Simulation summary

RhSbS3, sheet | HSE06+SOC | calculated largest gap near EF: 1.116 eV | calculated HOMO-LUMO gap: 1.116 eV